amorphous InGaZnO4 of low density (5.53 g/cm³), O atom (bonded to 1 In and 2 Ga; 3.31 Å from the defect) at an O vacancy holding two H (charge +2; as one H on metal and a hydroxyl; the missing O was bonded to 3 In and 1 Ga; nearest metals Ga at 1.9 Å, In at 2.3 Å, In at 2.4 Å, In at 2.6 Å and In at 3.5 Å) | HSE06 on r²SCAN geometries (remark: such values missed their lab check; a learned potential made the glass; includes a lasting rearrangement of the glass) | electric quadrupole coupling constant C_Q of the O-17 nucleus: 4.54 MHz